Formula & Symmetry & Method & Result \\
\hline
tetragonal Li4NbO4 & I4/m & DFT (r2SCAN) & R(450 nm) 39 %; R(550 nm) 40 %; R(633 nm) 40 %; R(650 nm) 40 % \\
NaY(CN2)2 & Pbcn & DFT (r2SCAN) & electric field gradient V_zz at C -4.17 ×10²¹ V/m²; EFG asymmetry parameter η at the C site 0.01 \\
tetragonal Y2Au2Pb & P42/mnm & DFT (r2SCAN) & number of electrons in occupied 6p states per Pb atom 2.9; occupied Pb 6p band center relative to the Fermi level -2.58 eV \\
orthorhombic TiV6W & Amm2 & DFT (r2SCAN) & size of the spin moment per titanium atom with spin-orbit interaction included 0.16 Bohr magnetons \\
triclinic NaLa(SeO4)2 & P-1 & r2SCAN shifted to the HSE06 gap & energy at which direct absorption first reaches 1 per micrometre 6.41 eV; calculated absorption onset relative to the band gap 0.55 eV; energy at which direct absorption first reaches 10 per micrometre 6.91 eV; direct-transition absorption coefficient α(589 nm) 0.00 per μm; photovoltaic efficiency limit of a 0.5 μm film from direct optical transitions 0.0 % \\
ErFe2Ge2 & I4/mmm & DFT (r2SCAN) & average Bader volume per Er atom 15.6 Å^3; average Bader volume per Fe atom 13.5 Å^3; average Bader volume per Ge atom 19.7 Å^3 \\
trigonal Tl2Pt3SnS6 & P-3m1 & DFT (r2SCAN) & S quadrupolar coupling magnitude 12.6 MHz; S NQR frequency ν_NQR (highest line) 6.50 MHz \\
monoclinic Ca4PdGa & C2/c & DFT (r2SCAN) & plasma frequency 2.32 eV; root-mean-square Fermi velocity 3.20 ×10⁵ m/s; ρλ 32.3 ×10⁻¹⁶ Ω m²; lowest plasma frequency ω_p 2.23 eV; largest principal plasma frequency 2.42 eV; product of resistivity and electron mean free path along the most favourable axis 31.7 ×10⁻¹⁶ Ω m² \\
C10H9ClO3 & P-1 & r2SCAN+rVV10 & number of electrons in occupied 3p states per Cl atom 5.1; Cl 3p-band center vs. VBM (occupied states) -2.65 eV \\
triclinic AgGaCr2O8·2H2O & P-1 & DFT (r2SCAN) & average QTAIM charge of Ag 0.84 e; average QTAIM charge of Ga 2.10 e; average QTAIM charge of Cr 2.20 e; average QTAIM charge of O -1.00 e; average QTAIM charge of H 0.66 e \\
Rb5AuO2Se & P4/mmm & r2SCAN+rVV10 & energy separation between the two highest valence bands 0.00 eV \\
TlHgSbS3 & P21/m & r2SCAN+rVV10 & formation energy relative to the convex hull 66 meV atom⁻¹; cohesive energy (E_coh) 2.81 eV atom⁻¹; density ρ 6.63 g/cm³; ΔE_f with SOC -0.269 eV atom⁻¹ \\
KAl2Br7 & P21/c & r2SCAN+rVV10 & average QTAIM charge of K 0.87 e; average QTAIM charge of Al 2.36 e; average QTAIM charge of Br -0.80 e \\
orthorhombic Ti2Zn2Sn & Cmmm & DFT (r2SCAN) & product of resistivity and electron mean free path along the least favourable axis 40.6 ×10⁻¹⁶ Ω m² \\
tetragonal GdPaRu2 & P4/mmm & DFT (r2SCAN) & CIELAB lightness L* 77; CIELAB a* 0.00; b* (CIELAB color) -2; chroma in the CIE L*a*b* colour space 2 \\
trigonal SrPtSbO6 & P312 & DFT (r2SCAN) & local magnetic moment on Pt 0.30 Bohr magnetons; local magnetic moment on O 0.10 Bohr magnetons \\